Calculated properties

Rb2YUS4 (P2/m)
functional: r²SCAN+rVV10
number of 3p electrons per sulfur atom in filled states: 4.8
centre of gravity of the occupied S 3p states with respect to the Fermi energy: -3.88 eV

Sc2ZrTiO (P4/mmm, No. 123)
functional: r²SCAN
number of 3d electrons per scandium atom in filled states: 1.8
centre of gravity of the occupied Sc 3d states with respect to the Fermi energy: -1.48 eV
number of 4d electrons per zirconium atom in filled states: 3.2
centre of gravity of the occupied Zr 4d states with respect to the Fermi energy: -1.20 eV
number of 3d electrons per titanium atom in filled states: 2.8
centre of gravity of the occupied Ti 3d states with respect to the Fermi energy: -0.83 eV

ScMg2Pd2Ga (Pmc21, No. 26)
functional: r²SCAN
number of 4p electrons per gallium atom in filled states: 2.7
centre of gravity of the occupied Ga 4p states with respect to the Fermi energy: -2.95 eV

BaRuIn2Ga (P4/mmm, No. 123)
functional: r²SCAN
number of 5p electrons per indium atom in filled states: 2.1
centre of gravity of the occupied In 5p states with respect to the Fermi energy: -2.64 eV
number of 4s electrons per gallium atom in filled states: 1.3
centre of gravity of the occupied Ga 4s states with respect to the Fermi energy: -6.28 eV
number of 4p electrons per gallium atom in filled states: 2.1
centre of gravity of the occupied Ga 4p states with respect to the Fermi energy: -2.72 eV

MnV2Te6 (C2/m, No. 12)
functional: r²SCAN+rVV10
number of 3d electrons per manganese atom in filled states: 5.5
centre of gravity of the occupied Mn 3d states with respect to the Fermi energy: -3.35 eV
number of 3d electrons per vanadium atom in filled states: 3.9
centre of gravity of the occupied V 3d states with respect to the Fermi energy: -1.77 eV
number of 5s electrons per tellurium atom in filled states: 1.9
centre of gravity of the occupied Te 5s states with respect to the Fermi energy: -11.22 eV

BaPdAg2In4 (R-3m)
functional: r²SCAN
number of 5s electrons per indium atom in filled states: 1.3
centre of gravity of the occupied In 5s states with respect to the Fermi energy: -5.52 eV
number of 5p electrons per indium atom in filled states: 2.3
centre of gravity of the occupied In 5p states with respect to the Fermi energy: -2.90 eV

TlCuZrTe2S (Cmcm)
functional: r²SCAN+rVV10
number of 6s electrons per thallium atom in filled states: 1.9
centre of gravity of the occupied Tl 6s states with respect to the Fermi energy: -5.38 eV
number of 6p electrons per thallium atom in filled states: 1.1
number of 3d electrons per copper atom in filled states: 9.7
centre of gravity of the occupied Cu 3d states with respect to the Fermi energy: -2.88 eV
number of 4d electrons per zirconium atom in filled states: 2.9

Zn2V3O8 (P1, No. 1)
functional: r²SCAN+U
number of 3d electrons per zinc atom in filled states: 9.9
zinc 3d band centre (filled states only, valence band top at zero): -5.67 eV
number of 3d electrons per vanadium atom in filled states: 2.9
vanadium 3d band centre (filled states only, valence band top at zero): -3.59 eV
number of 2p electrons per oxygen atom in filled states: 5.0
oxygen 2p band centre (filled states only, valence band top at zero): -4.01 eV

MgNi2As (Cmcm, No. 63)
functional: r²SCAN
number of 3d electrons per nickel atom in filled states: 8.9
centre of gravity of the occupied Ni 3d states with respect to the Fermi energy: -1.97 eV
number of 4s electrons per arsenic atom in filled states: 1.7
centre of gravity of the occupied As 4s states with respect to the Fermi energy: -12.42 eV
number of 4p electrons per arsenic atom in filled states: 4.1
centre of gravity of the occupied As 4p states with respect to the Fermi energy: -4.99 eV

Sc6InAl3 (P21/m)
functional: r²SCAN
number of 3d electrons per scandium atom in filled states: 1.9
centre of gravity of the occupied Sc 3d states with respect to the Fermi energy: -1.37 eV
number of 5s electrons per indium atom in filled states: 1.2
centre of gravity of the occupied In 5s states with respect to the Fermi energy: -5.99 eV
number of 5p electrons per indium atom in filled states: 2.6
centre of gravity of the occupied In 5p states with respect to the Fermi energy: -2.21 eV

ordered BaTe0.5Se0.25S0.25 (P2/m, No. 10)
functional: r²SCAN+rVV10
number of 4p electrons per selenium atom in filled states: 5.5
selenium 4p band centre (filled states only, valence band top at zero): -1.34 eV
number of 3p electrons per sulfur atom in filled states: 5.5
sulfur 3p band centre (filled states only, valence band top at zero): -1.41 eV

CoNiZnAl (F-43m, No. 216)
functional: r²SCAN
number of 3d electrons per cobalt atom in filled states: 8.0
centre of gravity of the occupied Co 3d states with respect to the Fermi energy: -1.92 eV
number of 3d electrons per nickel atom in filled states: 9.0
centre of gravity of the occupied Ni 3d states with respect to the Fermi energy: -2.08 eV
number of 3d electrons per zinc atom in filled states: 9.9
centre of gravity of the occupied Zn 3d states with respect to the Fermi energy: -7.44 eV

La2AuGe3 (C2/m, No. 12)
functional: r²SCAN
number of 4s electrons per germanium atom in filled states: 1.3
centre of gravity of the occupied Ge 4s states with respect to the Fermi energy: -9.07 eV
number of 4p electrons per germanium atom in filled states: 2.8
centre of gravity of the occupied Ge 4p states with respect to the Fermi energy: -3.23 eV

BiSn4S7 (Cm, No. 8)
functional: r²SCAN+rVV10
number of 3p electrons per sulfur atom in filled states: 4.6
centre of gravity of the occupied S 3p states with respect to the Fermi energy: -3.59 eV

PuZrF6 (R-3m, No. 166)
functional: r²SCAN+U
number of 6d electrons per plutonium atom in filled states: 0.6
plutonium 6d band centre (filled states only, valence band top at zero): -8.72 eV
number of 5f electrons per plutonium atom in filled states: 5.9
plutonium 5f band centre (filled states only, valence band top at zero): -0.46 eV
number of 4d electrons per zirconium atom in filled states: 1.5
zirconium 4d band centre (filled states only, valence band top at zero): -9.23 eV

Ho5Co2Bi (I4/mcm, No. 140)
functional: r²SCAN
number of 6p electrons per bismuth atom in filled states: 3.8
centre of gravity of the occupied Bi 6p states with respect to the Fermi energy: -3.00 eV

CsNp2F8 (C2/m)
functional: r²SCAN+U
number of 5p electrons per cesium atom in filled states: 5.9
centre of gravity of the occupied Cs 5p states with respect to the Fermi energy: -7.62 eV
number of 6d electrons per neptunium atom in filled states: 1.0
centre of gravity of the occupied Np 6d states with respect to the Fermi energy: -6.27 eV
number of 5f electrons per neptunium atom in filled states: 3.8
centre of gravity of the occupied Np 5f states with respect to the Fermi energy: -1.39 eV

V4Mn5Fe (P4/mmm, No. 123)
functional: r²SCAN
number of 3d electrons per vanadium atom in filled states: 3.9
centre of gravity of the occupied V 3d states with respect to the Fermi energy: -1.91 eV
number of 3d electrons per manganese atom in filled states: 5.8
centre of gravity of the occupied Mn 3d states with respect to the Fermi energy: -2.29 eV
number of 3d electrons per iron atom in filled states: 6.7
centre of gravity of the occupied Fe 3d states with respect to the Fermi energy: -2.60 eV

Ba4Pt2Ga3 (C2/m, No. 12)
functional: r²SCAN
number of 4p electrons per gallium atom in filled states: 2.6
centre of gravity of the occupied Ga 4p states with respect to the Fermi energy: -2.34 eV

Rb4La3PuSe8 (R-3m, No. 166)
functional: r²SCAN+rVV10
number of 4p electrons per rubidium atom in filled states: 6.0
rubidium 4p band centre (filled states only, valence band top at zero): -11.08 eV
number of 5d electrons per lanthanum atom in filled states: 1.7
number of 4f electrons per lanthanum atom in filled states: 0.2
lanthanum 4f band centre (filled states only, valence band top at zero): -1.56 eV
number of 6d electrons per plutonium atom in filled states: 2.0

Zr2Ti2In3 (Cmmm, No. 65)
functional: r²SCAN
number of 5p electrons per indium atom in filled states: 2.4
centre of gravity of the occupied In 5p states with respect to the Fermi energy: -2.91 eV

Rb2KZnF6 (I4/m, No. 87)
functional: r²SCAN
number of 4p electrons per rubidium atom in filled states: 6.0
centre of gravity of the occupied Rb 4p states with respect to the Fermi energy: -7.81 eV
number of 3p electrons per potassium atom in filled states: 6.0
centre of gravity of the occupied K 3p states with respect to the Fermi energy: -10.07 eV
number of 3d electrons per zinc atom in filled states: 9.7
centre of gravity of the occupied Zn 3d states with respect to the Fermi energy: -4.64 eV

malayaite (CaSnSiO5)
functional: r²SCAN
number of 2p electrons per oxygen atom in filled states: 5.2
oxygen 2p band centre (filled states only, valence band top at zero): -2.22 eV

BaIn2Sn8 (C2/m)
functional: r²SCAN
number of 5s electrons per tin atom in filled states: 1.6
centre of gravity of the occupied Sn 5s states with respect to the Fermi energy: -6.96 eV
number of 5p electrons per tin atom in filled states: 2.6
centre of gravity of the occupied Sn 5p states with respect to the Fermi energy: -3.11 eV

C12H15F3N4O2Sn (P-1)
functional: r²SCAN+rVV10
number of 2p electrons per fluorine atom in filled states: 5.6
fluorine 2p band centre (filled states only, valence band top at zero): -3.00 eV

Y2Pd2In (Immm, No. 71)
functional: r²SCAN
number of 5p electrons per indium atom in filled states: 2.5
centre of gravity of the occupied In 5p states with respect to the Fermi energy: -2.25 eV

Ce4Rh12Si (Im-3m, No. 229)
functional: r²SCAN
number of 3p electrons per silicon atom in filled states: 2.6
centre of gravity of the occupied Si 3p states with respect to the Fermi energy: -4.31 eV

Ca3Al2TiO8 (P21, No. 4)
functional: r²SCAN
number of 3p electrons per aluminum atom in filled states: 0.7
aluminum 3p band centre (filled states only, valence band top at zero): -3.72 eV
number of 3d electrons per titanium atom in filled states: 2.0
titanium 3d band centre (filled states only, valence band top at zero): -3.26 eV
number of 2p electrons per oxygen atom in filled states: 5.2
oxygen 2p band centre (filled states only, valence band top at zero): -2.33 eV

Tl3CrSb2Te6 (C2/m, No. 12)
functional: r²SCAN+rVV10
number of 6s electrons per thallium atom in filled states: 1.9
centre of gravity of the occupied Tl 6s states with respect to the Fermi energy: -5.51 eV
number of 6p electrons per thallium atom in filled states: 1.2
number of 3d electrons per chromium atom in filled states: 4.8
centre of gravity of the occupied Cr 3d states with respect to the Fermi energy: -2.53 eV
number of 5s electrons per antimony atom in filled states: 1.9

La4GeTe2Se (P2/m, No. 10)
functional: r²SCAN+rVV10
number of 4p electrons per selenium atom in filled states: 4.5
centre of gravity of the occupied Se 4p states with respect to the Fermi energy: -4.29 eV

CaPd3Bi2 (C2/m, No. 12)
functional: r²SCAN
number of 4d electrons per palladium atom in filled states: 9.4
centre of gravity of the occupied Pd 4d states with respect to the Fermi energy: -2.89 eV
number of 6s electrons per bismuth atom in filled states: 1.8
centre of gravity of the occupied Bi 6s states with respect to the Fermi energy: -11.34 eV
number of 6p electrons per bismuth atom in filled states: 3.5
centre of gravity of the occupied Bi 6p states with respect to the Fermi energy: -3.35 eV

PbCd(SeO3)2 (R-3, No. 148)
functional: r²SCAN
number of 4p electrons per selenium atom in filled states: 2.1
selenium 4p band centre (filled states only, valence band top at zero): -5.00 eV
number of 2p electrons per oxygen atom in filled states: 4.9
oxygen 2p band centre (filled states only, valence band top at zero): -2.88 eV